Simulation summary

Crystal	Symmetry	Method	Width of hyperbolic range [eV]	Mean interband ε2 from 800 to 2500 nm
Nb6Mo5Ge	Immm	r2SCAN	0.00	59